Calculations on cubic O6 Pb2 Sb1 Y1 (space group Fm3̄m) (using the Ba₂YSbO₆ cell parameters) with HSE yield a R at 589 nm of 14.89 %, a n at 589 nm of 2.256, a k (589 nm) of 0.000, a n at 193 nm of 2.452 and a k (193 nm) of 1.177.